First-principles data

[DD-PBE0 on HSE06 geometries] baddeleyite (zirconia), N on the O site, charge 0, spin 1/2, on the O site with 3 Zr at a mean 2.09 Å, about C1 symmetry, nucleus: Zr with 6 O at 2.07 to 2.28 Å and 1 N at 2.12 Å, 2.12 Å from the atom with the most spin (remark: this charge is never the stable one): quadrupole interaction constant eQV_zz/h for zirconium-91 = -22.3 MHz, spin-up minus spin-down electron count in the atom's Voronoi cell = 0.005 electrons
[DD-PBE0 on HSE06 geometries] ordered Hf0.5Zr0.5O2 (Pc), oxygen divacancy, polar orthorhombic phase, Hf and Zr in alternate (001) planes, charge -1, spin 1/2, on the O site with 2 Hf and 2 Zr at a mean 2.19 Å and the O site with 2 Hf and 2 Zr at a mean 2.19 Å, about C1 symmetry, nucleus: Zr with 6 O at 2.09 to 2.33 Å, 3.44 Å from the atom with the most spin (remark: not checked against measurements; this charge is never the stable one): quadrupole interaction constant eQV_zz/h for zirconium-91 = -21.3 MHz